1. a shorted capacitor of wurtzite Ga0.67Sc0.33N (0001) between N-ended HfN(111) electrodes, 8 cation planes thick, ordered alloy with zigzag chains of the rarer cation, rock-salt HfN strained to fit the film, abrupt single-domain model: RPBE on r2SCAN+rVV10 geometries (remark: the same calculation in HSE06 missed its lab check; an electrode reconstructed) Schottky barrier for electrons Φ_Bn (P away from the contact) 2.62 eV, φ_Bn at the interface where P points from the film into the electrode 1.16 eV, φ_Bp at the interface where P points from the electrode into the film 0.48 eV, hole Schottky barrier height with polarization pointing toward the interface 1.95 eV
2. amorphous Ga-Zn oxide (Ga:Zn = 5:1), Ga atom (with a share of the trapped electrons; neighbours O at 1.86, 1.88 and 1.90 Å; nearest metal Ga at 2.40 Å; 2.78 Å from the defect) at interstitial H (charge -1; as a hydroxyl; nearest metals Ga at 2.5 Å, Ga at 2.8 Å, Ga at 2.8 Å, Ga at 2.8 Å and Zn at 3.2 Å): DFT (r2SCAN) (remark: a learned potential made the glass; metals trap two of the electrons) excess s-electron population in the atomic sphere over that of the same atom in the absence of the defect 0.09
3. cubic yttria, N_{O}-Ge_{Y}, charge -2, on the Y site with 6 O at 2.28 Å, atom: N with 1 Ge at 1.86 Å and 3 Y at 2.28 to 2.36 Å, part of the defect: PBEsol ΔSCF on r2SCAN geometries (remark: such values missed their lab check) N 1s core-level binding energy shift relative to substitutional N on the O site in charge state -1 0.54 eV
4. otherwise H-passivated Si(001)-(2×1) surface, band of the rock of GeH3 bonded to Ge (mixed with the rock of GeH3 bonded to Si; 2 modes per cell) at the reacting site after the step Ge2H6(g) → GeH3* + GeH3* (at the two atoms of one dimer (bare Si and bare Ge)), supercell cross-section 2.4 nm²: rev-vdW-DF2 (remark: the product may have lower forms) intensity-weighted band centre (harmonic) 438 1/cm
5. amorphous Al2O3 on amorphous InGaZnO4, Al atom (bonded to 4 O at 1.76 to 2.19 Å and 1 S at 2.16 Å; bonded to the added S; 3.1 Å into the amorphous Al2O3 from the interface) at an O vacancy with added S (charge 0; 5.3 Å into the amorphous Al2O3 from the interface) in a stack: PBEsol ΔSCF on HSE06 geometries (remark: atoms' shifts narrowly missed their lab check; one small model of the interface; the frozen core made Al's shifts 12% off in test molecules) Al 2p core-level shift (CLS) referenced to the same atom in the defect-free cell -0.30 eV, ΔE_B^initial(Al 2p) vs. the same atom without the defect -0.01 eV, ΔE_B^final(Al 2p), screening term only, vs. the same atom without the defect -0.29 eV
6. zinc-blende GaSb (F-43m), Si on Sb's site next to Te on Sb's site, in its lowest form at each charge: hybrid DFT (HSE06) (remark: not checked against measurements) lowest eigenvalue of the elastic dipole tensor in charge state 0 (positive for lattice expansion) -3.9 eV, intermediate eigenvalue of the elastic dipole tensor in charge state 0 (positive for lattice expansion) -3.9 eV, P_1 in the 0 charge state (elastic dipole principal values ordered P_1 ≥ P_2 ≥ P_3, positive for dilatation of the crystal) -3.6 eV
7. reaction MoO2Cl2(g) + Si2Cl6(g) + 6 H2(g) → MoSi2(s) + 8 HCl(g) + 2 H2O(g): rev-vdW-DF2 (remark: this method missed its lab check, putting depositions too far uphill) reaction energy (electronic) 3.44 eV, free energy change of the reaction at 200 °C, 1 bar of each gas 2.25 eV, free energy change of the reaction at 300 °C, 1 bar of each gas 1.93 eV, free energy change of the reaction at 400 °C, 1 bar of each gas 1.62 eV
8. beta-Ga2O3 (C2/m), Li on Ga's site next to Sn on Ga's site, charge 0, spin 1/2, on the Ga site with 6 O at a mean 2.00 Å and the Ga site with 6 O at a mean 2.00 Å, about C1 symmetry, nucleus: Ga with 4 O at 1.80 to 1.88 Å, 3.31 Å from the atom with the most spin: PBEsol on HSE06 geometries (remark: the isotropic part lacks core polarization) isotropic hyperfine parameter a(⁶⁹Ga) -22.6 MHz, anisotropic part (A∥ − a_iso)/2 of the ⁶⁹Ga hyperfine interaction 0.66 MHz
9. ZrAl3 (I4/mmm), D023 structure, in tension along [110], other stresses relaxed: DFT (r2SCAN) tensile modulus at low strain 247 GPa
10. SiH3(NMe2) adsorbed on Ge(110), with one H on each top Ge atom, 0.74 intact molecules per nm²: ωB97M-V//r2SCAN+rVV10 (remark: not checked against measurements) ΔE_ads (negative means binding) -0.42 eV
11. the reaction C2H4* → CH2CH* + H* on Rh(100): harmonic transition-state theory on rev-vdW-DF2 (remark: this method missed its lab check on barriers) log10 of the forward rate coefficient in s⁻¹ at 200 °C 9.9, log10 of the forward rate coefficient in s⁻¹ at 300 °C 10.4, log10 of the forward rate coefficient in s⁻¹ at 400 °C 10.7, log10(k_rev/s⁻¹) at 300 °C, per site at unit coverages 7.6, log10 of the fraction of gas-phase collisions with the surface that lead to reaction at 300 °C 0.0
12. amorphous In-Ga oxide (In:Ga = 1:2), O atom (of a hydroxyl; neighbours Ga at 1.87 Å (which has 4 O), Ga at 1.96 Å (6 O); H at 0.976 Å; 0.98 Å from the defect) at interstitial H (charge +1; as a hydroxyl; nearest metals Ga at 2.4 Å, Ga at 2.5 Å, In at 3.0 Å, Ga at 3.2 Å and Ga at 3.3 Å): DFT (r2SCAN) (remark: such values missed their lab check; a learned potential made the glass; includes a lasting rearrangement of the glass) ¹⁷O C_Q 6.78 MHz, η (EFG) 0.70
13. Si3N4 on Si(111), N vacancy (charge +1; 2.2 Å into the amorphous Si3N4 from the interface; nearest its centre are Si at 1.5 Å, Si at 1.7 Å and Si at 2.2 Å) in a stack: PBEsol on HSE06 geometries (remark: atoms' shifts narrowly missed their lab check; one small model of the interface) initial-state contribution to the defect-induced Si 2p binding-energy shift of an atom 1.5 Å from the defect's center 0.41 eV, initial-state contribution to the defect-induced Si 2p binding-energy shift of an atom 1.7 Å from the defect's center 0.42 eV, initial-state contribution to the defect-induced Si 2p binding-energy shift of an atom 2.2 Å from the defect's center 1.15 eV, mean initial-state N 1s core-electron binding energy shift (ΔCEBE) induced by the defect on 2 atoms lying 2.6 Å from its centre 0.51 eV, initial-state N 1s binding-energy shift caused by the defect (mean over 2 atoms 2.8 Å from the defect's centre, the 5th highest in value of 5 sorts there) 0.35 eV, initial-state N 1s binding-energy shift caused by the defect (one atom 2.8 Å from the defect's centre, the 4th highest in value of 5 sorts there) 0.44 eV
14. interstitial hydrogen close to the interface between Al2O3 and Al0.25Ga0.75N(0001), a-Al2O3/Al0.25Ga0.75N(0001) (Ga face) interface 1, 4.8 Å into the a-Al2O3, 1 O bonded at q = +1, 1 Al bonded at q = -1: HISS (remark: one site in one model; the H stays a proton, with its electrons on the stack's own atoms; the same calculation in HSE06 missed its lab check) effective correlation energy U for defect charge q = 0 -3.05 eV
15. cluster of 3 antimony atoms on hydroxylated monoclinic HfO2(-111) with terminal and bridging OH densities of 2.3 and 2.3 per nm², lowest-energy structure found, unreacted with the surface: r2SCAN+rVV10 (remark: this method missed its lab check) island binding energy per atom with respect to well-separated adatoms (> 0 if bound) 1.29 eV, binding energy of one atom to the rest of the adsorbed cluster, relative to an isolated adatom (positive if bound) 1.71 eV, average energy per atom needed to remove all atoms of the cluster from the surface to vacuum as free atoms 2.19 eV
16. amorphous indium-zinc oxide (1:3 In:Zn), O atom (bonded to 2 In and 3 Zn; to 1 In and 3 Zn without the defect; 3.27 Å from the defect) at an O vacancy (charge +2; the missing O was bonded to 1 In and 2 Zn; nearest metals Zn at 2.2 Å, In at 2.2 Å, Zn at 2.2 Å, Zn at 2.5 Å and Zn at 2.8 Å): LAK on r2SCAN geometries (remark: such values missed their lab check; a learned potential made the glass; the sign means little, as η is near 1) ¹⁷O C_Q -2.08 MHz
17. Al diffusion along the Σ9 (221)[1-10] STGB in fcc Cu: DFT (PBEsol) (remark: the same calculation in r2SCAN missed its lab check) [1-10] diffusion activation energy, migration plus any defect formation 1.04 eV, [11-4] diffusion activation energy, migration plus any defect formation 1.04 eV, activation energy difference relative to bulk diffusion, along the easiest direction -0.94 eV, ΔQ + E_seg for the direction of lowest activation energy, with ΔQ = Q_gb − Q_bulk -1.00 eV
18. 2H-tungsten disulfide, H_{i}-Mo_{W}, 2H polytype, at the measured lattice, charge 0, Cs symmetry, local vibrational mode: the 3rd highest of 4, a bend or wag of H across its bond to S: DFT (PBEsol) wave number within the harmonic approximation 513 1/cm
19. Al-for-Ga substitution near the interface of pseudomorphic Al0.25Ga0.75N on GaN(0001), in GaN, 1.0 Å from interface 1 (GaN (0001), Ga face, against Al0.25Ga0.75N), 4 N neighbours: DFT (r2SCAN) (remark: one site in one model; shallow levels aren't counted) stable charge state q for E_F anywhere in the GaN band gap 0.00 e
20. the product complex of the gas-phase protolysis Ir(Me-amd)(CO)2 + CH3OH → Ir(CH3O)(CO)2 + HMe-amd, singlet; HMe-amd: N,N'-dimethylacetamidine, Me-amd: N,N'-dimethylacetamidinate: ωB97X-D3(BJ) ΔS with respect to the free reactants at 298 K and 1 bar -178.9 J/(mol K), Hirshfeld fragment charge (first reactant) 0.14 e
21. gas-phase fragmentation Mn(OH)(acac) → Mn(OH) + acac, acac: acetylacetonato: r2SCAN-D4//ωB97X-D3(BJ) (remark: not checked against measurements) dissociation energy at 0 K 4.32 eV
22. amorphous oxide with a metal composition of In:Ga:Zn = 3:1:1, O atom (bonded to 2 In, 1 Ga and 1 Zn; to 1 In, 1 Ga and 1 Zn without the defect; 2.83 Å from the defect) at an O vacancy holding one H (charge -1; as H on metal; the missing O was bonded to 2 In and 2 Zn; nearest metals Zn at 1.7 Å, In at 2.2 Å, Zn at 2.3 Å, In at 2.6 Å and Zn at 3.7 Å): DFT (r2SCAN) (remark: such values missed their lab check; a learned potential made the glass; it may ionize in a larger cell; metals trap two of the electrons, and in HSE06 such forms are almost never as stable as charge +1) ¹⁷O C_Q 1.56 MHz, η (EFG) 0.61
23. InAl3As4 (P-43m), Ir on In's site, an ordered alloy, in the growth that favours it most, with chemical potentials relative to the elements of -1.11 eV for Ir and -0.49 eV for In: r2SCAN with HSE06 band edges (remark: an unsure finite-size correction; not checked against measurements) formation energy at the VBM for charge state -4 11.56 eV
24. perovskite-type KTaO3 in which niobium replaces 4 of the tantalum atoms in 8 formula units, disorder modeled by one SQS, zero external stress, Cc space group, a ≤ b ≤ c in pseudocubic notation: DFT (LDA) (remark: not checked against measurements; the cell is polar, so this may be a frozen ferroelectric's response; the soft mode is very sensitive to the pseudopotentials; includes local shifts around the defects) polarization estimated from nominal ionic charges 9.8 μC/cm²
25. the reactant complex of the gas-phase abstraction Rh(EtCp)(CO)2 + Br → Rh(cyclo[C(CHCH3)CHCHCHCH])(CO)2 + HBr, doublet: PBE0-D3(BJ)//ωB97X-D3(BJ) (remark: not checked against measurements) H(298 K) − ΣH(free reactants, 298 K) -113.6 kJ mol⁻¹
26. amorphous gallium-zinc oxide (1:2 Ga:Zn), Zn atom (with a share of the trapped electrons; neighbours O at 1.95, 1.95 and 2.02 Å; nearest metal Ga at 2.51 Å; 1.42 Å from the defect) at an O vacancy (charge 0; the missing O was bonded to 1 Ga and 3 Zn; nearest metals Zn at 1.4 Å, Ga at 1.7 Å, Zn at 1.9 Å, Zn at 2.4 Å and Zn at 3.4 Å): LAK ΔSCF on r2SCAN geometries (remark: not checked against measurements; a learned potential made the glass) core-electron binding energy shift ΔCEBE of Zn 2p from the Zn mean in the defect-free film -0.41 eV
27. gaseous SMe, name: methanethiyl radical: binary-encounter-Bethe (BEB) theory on G0W0 levels//ωB97X-D3(BJ) (remark: not checked against measurements) total electron-impact ionization cross section at 10 eV 0.0896 Å², total electron-impact ionization cross section at 12 eV 0.551 Å², total electron-impact ionization cross section at 15 eV 1.40 Å², total electron-impact ionization cross section at 20 eV 3.06 Å², total electron-impact ionization cross section at 30 eV 5.33 Å², total electron-impact ionization cross section at 50 eV 6.94 Å²
28. Sb interstitial in a-La2O3, q = 0, ensemble mean over amorphous models, lowest-energy site in each: DD-PBE0 on r2SCAN geometries (remark: not checked against measurements; a learned potential made the glass; the glass settled further in some cells; this method may prefer other sites) solution energy relative to a free Sb atom -1.55 eV
29. hexagonal boron nitride, Si_{B}-Be_{B}, at the measured lattice, charge 0, atom: Be with 3 N at 1.54 to 1.56 Å, part of the defect: DFT (r2SCAN) ground-state Bader charge of Be 1.66 e
30. Nb3Al (Pm-3n), free-standing 0.46 nm thick (100) film, 3 atomic layers, both faces Al/Nb-terminated: DFT (r2SCAN) (remark: not checked against measurements; magnetic here, unlike the bulk, perhaps spuriously) energy per atom relative to the bulk crystal at 0 K (excess atoms referenced to Al metal) 0.988 eV per atom, surface energy per nominal area at 0 K (excess atoms referenced to Al metal) 2.05 J m⁻²
31. amorphous Ga-Zn oxide (Ga:Zn = 1:1), Ga atom (bonded to 5 O; 3.49 Å from the defect) at interstitial H (charge -1; as H on metal; nearest metals Ga at 1.6 Å, Zn at 2.1 Å, Ga at 2.9 Å, Zn at 3.0 Å and Zn at 3.3 Å): DFT (r2SCAN) (remark: such values missed their lab check; a learned potential made the glass; usually not the lowest form at this charge) ⁷¹Ga quadrupole coupling C_Q (eQV_zz/h) 19.7 MHz, η (EFG) 0.21
32. rhombohedral Bi2Se3 (R-3m), Ti on Bi's site: hybrid DFT (HSE06) r_min(Ti–Se), charge state q = +1 2.54 Å, displacement of Ti from the lattice site in charge state +1 0.22 Å, r_min(Ti–Se), charge state q = 0 2.62 Å, displacement of Ti from the lattice site in charge state 0 0.23 Å